Calculated properties

| crystal | space group | method | remark | formation energy [eV per atom] |
|---|---|---|---|---|
| ordered Sc0.5In0.25Ga0.25N | Pm | WC | - | -1.19 |
| BAl3N3Sb | P3m1 | r2SCAN+rVV10 | - | -0.74 |
| L21 VNi2Al | - | OFR2 | - | -0.40 |
| Sc2SnSe3S | Cm | r2SCAN+SOC | - | -1.54 |
| Pt3Cd | Cmmm | r2SCAN-L | - | -0.23 |
| BaLaAg2Sb2 | P-3m1 | PET-MAD-S 1.6 (machine-learned potential) | - | -0.90 |
| KIrSe2 | R3m | mBEEF | - | -0.63 |
| Ge5SiC2 | R3m | LDA | - | 0.53 |
| YAuZn2Ge | I4mm | OFR2 | doubtful: it includes the strain energy of another functional's geometry | -0.56 |
| TiTaCSi | Pmm2 | LDA | doubtful: it includes the strain energy of another functional's geometry | -0.30 |
| HgIn4Sb4S | R3m | HSE06 | - | -0.23 |
| ordered Cd0.25Hg0.25Zn0.5Se | P-42m | PBEsol | - | -0.51 |
| Ir2MgAl | P4/mmm | RPA@PBEsol | doubtful: it includes the strain energy of another functional's geometry | -0.69 |
| MgZn2S3 | P3m1 | rSCAN | - | -1.21 |
| Li2Ba2ZrSe5 | C2/m | r2SCAN | - | -1.88 |
| YSc2InN4 | I4/mmm | PBEsol | - | -1.41 |
| Sc2SnC | R-3m | HSE06 | doubtful: it includes the strain energy of another functional's geometry | -0.81 |
| Ag2Hf2NbPO10 | C2 | PBEsol | - | -2.37 |
| Cu2TlAlSeS3 | P1 | PET-OMAD-S+D3(BJ) (machine-learned potential) | - | -0.51 |
| Ba2LuVO6 | Fm-3m | LDA | - | -3.28 |
| BaIn2PbO6 | R-3 | r2SCAN | - | -1.83 |
| CdPb4S5 | Immm | r2SCAN | - | -0.69 |
| potassium auride | Cmcm | vdW-DF-cx | - | -0.20 |
| YNi3Mn2 | P6/mmm | PBEsol | - | -0.15 |